First-principles data

| Formula | Space group | System | observed | Method | Remark | Result |
|---|---|---|---|---|---|---|
| aqueous [Fe(C2H4NO2)(OH)(H2O)3]⁺ | - | octahedral, sextet, ligand bound by 1 amine N and 1 carboxyl O; ligand, in any protonation state: glycinate | - | ωB97M-V/SMD//B3LYP-D4 with no outer waters | - | ε_HOMO -10.014 eV; orbital energy of the possibly diffuse LUMO -1.078 eV; implicit-solvent free energy of solvation -381.7 kJ/mol; dipole moment about the center of mass 10.82 D |
| amorphous In-Zn oxide (In:Zn = 5:1) | - | In atom (neighbours O at 2.14, 2.19, 2.19, 2.19, 2.25 and 2.27 Å; nearest metal In at 3.21 Å; 4.84 Å from the defect) at an O vacancy (charge +1; the missing O was bonded to 4 In; nearest metals In at 1.9 Å, In at 2.1 Å, In at 2.4 Å, In at 2.9 Å and In at 3.7 Å) | - | HSE06 on r2SCAN geometries | not checked against measurements; a learned potential made the glass; it may ionize in a larger cell; this method's Ga and In couplings were 30 to 70% too small in two measured radicals; the isotropic part lacks core polarization; this form is never the stable one in HSE06 | Fermi contact term for ¹¹⁵In 93.0 MHz; principal value of A(¹¹⁵In) with the smallest magnitude 91.0 MHz; middle eigenvalue of the In-115 hyperfine matrix (ordered by magnitude) 91.0 MHz; ¹¹⁵In HFCC (largest-magnitude principal component) 97.0 MHz |
| FeAl | #221 | slip along [001] on the (100) plane | - | PBEsol on r2SCAN geometries | not checked against measurements | γ_us (normal relaxation only) 2380 mJ/m² |
| AlB₂ | #191 | - | a = 3.006, c = 3.247 Å (AlB2 type) | RPBE | - | unit-cell edge length a 3.024 Å; c 3.315 Å |
| Ca/Hf co-substituted wurtzite GaN with cation-site fractions of 25% Ca and 25% Hf | - | cell relaxed to zero stress, single Ga₂₄Ca₁₂Hf₁₂N₄₈ SQS, all units switched together via the layered hexagonal phase | - | r2SCAN+rVV10 | - | volume per cation site (TS) 26.22 Å3; saddle-point c/a ratio 1.298; calculated VBM–CBM gap (at the transition state) 1.6 eV |
| diamond cubic Si | Fd-3m | C on Si's site next to a vacancy of Si, charge +1, spin 1/2, about C3v symmetry, nucleus: Si with 4 Si at 2.35 to 2.41 Å, 3.75 Å from the atom with the most spin, mean of 6 alike | - | HSE06 | sensitive to the k-mesh; the isotropic part lacks core polarization | ²⁹Si isotropic hyperfine coupling constant -7.11 MHz; A_dip(²⁹Si) (A∥ = A_iso + 2A_dip) -1.49 MHz |
| cubic In₂O₃ | - | substitutional vanadium on the indium site, In site with 6 O ligands, mean bond length 2.19 Å, net spin moment 1 μB when the charge is +1 and 2 μB when it is 0 | - | HISS | such values missed their lab check | reorganization energy in charge state +1, from the optimized geometry of charge state 0 1.19 eV; Huang–Rhys factor for lattice relaxation after the charge-state change 0 → +1, evaluated in charge state +1 22; effective phonon frequency ħΩ for charge state +1 in the +1/0 configuration coordinate diagram 52 meV; reorganization energy in charge state 0, from the optimized geometry of charge state +1 1.36 eV; Huang–Rhys factor for lattice relaxation after the charge-state change +1 → 0, evaluated in charge state 0 27; effective phonon frequency ħΩ for charge state 0 in the +1/0 configuration coordinate diagram 47 meV |
| RuSb | #62 | - | - | RPBE + Boltzmann transport | the same calculation in r2SCAN missed its lab check; the mean free path is too short for Boltzmann transport to be reliable | electron-phonon resistivity at 373 K along [100] 146 uOhm cm; ρ_b(373 K), phonon-limited 50.2 uOhm cm; phonon-limited electrical resistivity along c at 373 K 103 uOhm cm; phonon-limited electrical resistivity at 373 K, averaged over directions 82.2 uOhm cm |
| alpha-Al₂O₃ | - | Si_Al defect, charge state -1, free-carrier scattering neglected, directionally averaged | - | HSE06 (partly with r2SCAN force constants) + T-matrix and Boltzmann transport | the same calculation in r2SCAN missed its lab check on dopants that give free carriers; the defect's scattering is probably a little low | lattice thermal conductivity κ_L (300 K, 1e17 defects/cm³) 37.3 W m-1 K-1; lattice thermal conductivity κ_L (300 K, 1e18 defects/cm³) 37.1 W m-1 K-1; lattice thermal conductivity κ_l (300 K, 1e19 defects/cm³) 35.5 W m-1 K-1; 300 K lattice thermal conductivity at a defect density of 1E20 cm-3 27.1 W m-1 K-1; lattice thermal conductivity (LTC) with 1 × 10^21 defects/cm^3 at T = 300 K 13.2 W m-1 K-1 |
| Mo₃Al | #223 | isolated [100] nanowire with a diameter of 0.79 nm, made, longitudinal transport at 300 K, one 16-atom Al₄Mo₁₂ unit per period | - | r2SCAN | not checked against measurements; magnetic here, unlike the bulk, perhaps spuriously; another spin state competes | Sharvin conductance 5.02 G₀; area-specific ballistic conductance G_bal/A 0.794 ×10¹⁵ S/m²; ratio of ballistic conductance per cross-sectional area to that of the bulk 1.38; σ/σ_bulk (same constant τ) 1.21; ratio of majority-spin to total ballistic conductance 60 % |
| amorphous SiO₂ with 4.1 OH/nm² | - | reaction O-H* + Ru(dmpd)2 → O-Ru(dmpd)* + Hdmpd (Ru(dmpd)2 = bis(2,4-dimethylpentadienyl)ruthenium), cell footprint 1.45 nm², gas pressure set to 10 Pa | - | transition-state theory on HSE06-D3(BJ)//r2SCAN+rVV10 | r2SCAN+rVV10 missed its lab check on sticking probabilities; a higher saddle may lie on the way; a lower path may exist; one patch of a glass that a learned potential made; the saddle may be that of another motion; the slab has a lower form | Arrhenius activation energy E_a with the adsorbed state as initial state, T = 250 °C 1.54 eV; log10 of the rate constant from the adsorbed state in s⁻¹ at 250 °C -2.3; log k_b (base 10, backward reaction, s⁻¹) at 250 °C 4.9; log10 of the reaction probability at 250 °C -8.3 |
| RhCl(PF₃)₂ + CH₃ → Rh(PF₃)₂ + CH₃Cl (abstraction, gas phase) | - | - | - | ωB97X-D3(BJ) | - | q_Rh (Hirshfeld, product 1) 0.07 e; C–Cl internuclear separation for the new bond in the second-listed product 1.77 Å; Mayer bond order (MBO) of the newly formed C–Cl bond in the second product 0.97; charge on the carbon centre in the second product by Hirshfeld partitioning -0.08 e |
| amorphous Si₃N₄ with 4.3 × 10¹⁴ F/cm² and 4.3 × 10¹⁴ NH/cm² | - | etch step (*N)SiF3 + HF(g) + NH3(g) → *NH + NH3(g) + SiF4(g) (HF breaking the last Si-N back bond, with NH3 as the proton's relay; once the site has reacted with 2 HF), Si center with bond distances of 1.57, 1.58 and 1.58 Å to F and 1.67 Å to N before reaction, 1.67 Å bond cleaved, 1.16 nm² simulation cell | - | r2SCAN+rVV10 | not checked against measurements; its edge-sharing tetrahedra may be unusually reactive; one patch of a glass that a learned potential made; one site of one small amorphous model; the surface is metastable, as it has a lower form | energy of the separated products relative to the separated reactants -0.46 eV; energy of reaction from infinitely separated reactants to surface-bound products prior to desorption -1.14 eV; total desorption energy of the two gaseous products 0.68 eV |
| 3C-SiC (F-43m) with B on 6.25% of the C sites (3.0×10²¹ cm⁻³) | - | periodic array of neutral dopants, at the undoped r2SCAN lattice, no spin-orbit coupling | - | TASK on r2SCAN geometries | not checked against measurements | spectral weight of the band crossing E_F after unfolding 57 %; B-derived fraction of the band at the Fermi level E_F 18 %; host band weight on the substitution site before doping (at the Fermi surface) 4.5 % |
| amorphous InGaZnO₄ generated with a cooling rate of 3 K/ps | - | O atom (neighbours Ga at 1.87 Å (which has 4 O), Zn at 1.98 Å (4 O), In at 2.14 Å (5 O), Ga at 2.20 Å (5 O); 2.88 Å from the defect) at an O vacancy holding one H (charge 0; as H on metal; the missing O was bonded to 3 In; nearest metals In at 2.1 Å, In at 2.1 Å, In at 2.2 Å, Zn at 2.9 Å and Ga at 3.5 Å) | - | r2SCAN | not checked against measurements; a learned potential made the glass; it may ionize in a larger cell; this form is never the stable one in HSE06 | isotropic component of the ¹⁷O hyperfine tensor -40.4 MHz; smallest-magnitude ¹⁷O A-tensor principal component -34.8 MHz; principal ¹⁷O hyperfine coupling constant of intermediate magnitude -34.9 MHz; ¹⁷O hyperfine principal value (largest in magnitude) -51.5 MHz |
| gas-phase DEA reaction SnOF₂ + e⁻ → SnF₂⁻ + O | - | - | - | PBE0-D3(BJ)//ωB97X-D3(BJ) | not checked against measurements | thermodynamic energy threshold E_thr at 0 K 0.70 eV |
| polar orthorhombic (Pca21) HfO2 with Al on 6.25% of the cation sites and compensating vacancies on 1.56% of the O sites | - | stress-free, one quasi-random Hf30Al2O63 cell, uniform polarization reversal through the tetragonal structure | - | r2SCAN+rVV10 | the tetragonal structure is distorted | average displacement of the anions with respect to the cations 0.476 Å; mean effective charge of an anion over its switching displacement -1.94 e |
| amorphous In-Ga-Zn-O (In:Ga:Zn = 1:1:4) | - | O atom (neighbours Ga at 1.85 Å (which has 4 O), Zn at 1.93 Å (4 O), Zn at 1.95 Å (3 O); 3.22 Å from the defect) at an O vacancy (charge +1; the missing O was bonded to 4 Zn; nearest metals Zn at 1.8 Å, Zn at 1.9 Å, Zn at 2.0 Å, Zn at 2.3 Å and Ga at 3.5 Å) | - | LAK on r2SCAN geometries | not checked against measurements; a learned potential made the glass; this form is never the stable one in HSE06 | isotropic component of the ¹⁷O hyperfine tensor -17.9 MHz; smallest-magnitude ¹⁷O A-tensor principal component -8.8 MHz; principal ¹⁷O hyperfine coupling constant of intermediate magnitude -9.1 MHz; ¹⁷O hyperfine principal value (largest in magnitude) -35.9 MHz |
| the gas-phase ligand exchange HfCl4 + Al(CH3)3 → Hf(CH3)Cl3 + Al(CH3)2Cl | - | - | - | collision-limit rate theory on PBE0-D3(BJ)//ωB97X-D3(BJ) | not checked against measurements; no saddle was found, and the real rate may be far lower | upper bound on log10 k_HPL at 100 °C (k in cm³/molecule/s) -10.2; upper bound on log10 k_HPL at 200 °C (k in cm³/molecule/s) -9.9; upper bound on log10 k_HPL at 300 °C (k in cm³/molecule/s) -9.7; upper bound on log10 k_HPL at 400 °C (k in cm³/molecule/s) -9.6 |
| gaseous GaCl2(dmae)⁻ | - | doublet, rearranged, anion of: dichloro(2-dimethylaminoethoxo)gallium | - | ωB97X-D3(BJ) | - | ZPE 3.988 eV |
| (001)-oriented ferroelectric BaTiO₃ film (P4mm) sandwiched between short-circuited TiC(001) electrodes | - | 17 cation planes thick, ending in BaO, rock-salt TiC strained to fit the film, abrupt single-domain model | - | r2SCAN+rVV10 | not checked against measurements; the electrode is strained by up to 8.2%; carriers spilled into the film in r2SCAN+rVV10, so barriers and fields reflect a pinned band edge, not the interface | zero-field P_⊥ of the film-center structure 36.0 μC/cm²; displacement field D in the middle of the film 36.5 μC/cm² |
| bare TiN(100) | - | C atom (bonded to 2 H, C and Ru; one of 2 alike) of intact adsorbed tricarbonyl(2,3-dimethylbutadiene)ruthenium, coverage 0.86 per nm² | - | RPBE ΔSCF on r2SCAN+rVV10 geometries | not checked against measurements; the hole is probably overscreened in this small cell; a charge-transfer final state, so the main line may lie higher | core-level C 1s binding-energy shift (relative to C bonded to 2 H, C and Ru in gaseous Ru(dmbd)(CO)3, after adding the adsorbate-free surface's work function) -2.76 eV |
| O dangling bond (backed by two Al) with F in place of the O near the interface of amorphous Al2O3 on monolayer MoS2 | - | 2.0 angstroms inside the Al₂O₃ (amorphous) from interface 2 | - | HSE06+D3(BJ) | one site in one model; shallow levels aren't counted | equilibrium defect charge for any Fermi-level position within the band gap of monolayer MoS₂ 0.00 e |
| a-InGaO (In:Ga = 2:1) | - | In atom (bonded to 6 O at 2.08 to 2.31 Å), defect-free quenched configuration #1 | - | LAK on r2SCAN geometries | such values missed their lab check, which had only other elements; a learned potential made the glass | ¹¹⁵In quadrupolar coupling constant C_Q -127 MHz |
| gas-phase reaction CrO2(NEtMe)2 → CrO2(NEtMe) + NEtMe | - | - | - | a collision-limit estimate on CCSD(T)//PBE0-D3(BJ) | not checked against measurements | log10 of an upper bound on the high-pressure rate constant in s⁻¹ at 200 °C -7.2; log10 of an upper bound on the high-pressure rate constant in s⁻¹ at 300 °C -2.4; log10 of an upper bound on the high-pressure rate constant in s⁻¹ at 400 °C 1.0 |
| dissociative electron capture by gaseous OsBr₄ to give OsBr₃ + Br⁻ | - | - | - | CCSD(T)//ωB97X-D3(BJ) | not checked against measurements; a ground state's spin is unsure | thermodynamic energy threshold E_thr at 0 K -0.77 eV |
| Ti-doped t-Hf₀.₅Zr₀.₅O₂ (P42/nmc, 37.5% Ti on cation sites) | - | fully relaxed, single Ti₁₂Hf₁₀Zr₁₀O₆₄ SQS | - | r2SCAN+rVV10 | the tetragonal cell is distorted, and is tetragonal only on average | average Bader charge per Ti atom 2.35 e; average Bader charge per Hf atom 2.73 e; average Bader charge per Zr atom 2.69 e; average Bader charge per O atom -1.29 e |
| the gas-phase reaction SbH2(OEt) → SbH3 + MeCHO | - | - | - | PBE0-D3(BJ) | - | imaginary frequency of the transition state (absolute value) 895 cm^-1; breaking C-H bond length in the transition state 1.385 Å; breaking Sb-O bond length in the transition state 2.311 Å; transition-state Sb-H bond length (bond being formed) 1.890 Å |
| gas-phase reaction Se(NHtBu)2 → Se(NH2)(NHtBu) + Me2C=CH2 | - | - | - | PBE0-D3(BJ) | not checked against measurements | Δ‡H at 298 K (one step) 262.6 kJ/mol; single-step entropy of the transition state relative to the reactants at 298 K and 1 bar 7 J/(mol K) |
| cubic Y₂O₃ | - | Oᵢ defect, charge +1, spin 1/2, about C1 symmetry, nucleus: O with 4 Y at 2.25 to 2.32 Å, 2.75 Å from the atom with the most spin | - | r2SCAN on HSE06 geometries | - | ¹⁷O quadrupolar coupling constant C_Q -1.02 MHz; spin density integrated over the atom's Voronoi cell 0.034 electrons |
| ZrO₂ with the tetragonal P42/nmc structure | - | in-plane lattice fixed to the polar phase's (001) plane at -1% biaxial strain, most stable orientation of this phase | - | LDA | the same calculation in r2SCAN+rVV10 missed its lab check | direction-averaged clamped-strain static permittivity 39.2; static relative permittivity perpendicular to the film plane, strain held fixed, 4-fold axis lying in the plane 50.9; lowest principal low-frequency permittivity at constant strain, electronic plus ionic 19.8; ε_2^S (static, ε_1^S ≤ ε_2^S ≤ ε_3^S, principal values) 47.1; largest principal static relative permittivity ε^S 50.9 |
| 4H-SiC | #186 | V_C–V_C, 4H polytype, charge +1, spin 1/2, on the hexagonal site of C and the quasi-cubic site of C, about Cs symmetry, nucleus: C with 4 Si at 1.87 to 2.03 Å, 3.43 Å from the atom with the most spin, mean of 2 alike | - | r2SCAN on HSE06 geometries | in a test radical the isotropic part was over 25% off the all-electron value | isotropic ¹³C hyperfine coupling constant 37.2 MHz; ¹³C anisotropic hyperfine parameter b (A∥ = a + 2b) 4.59 MHz |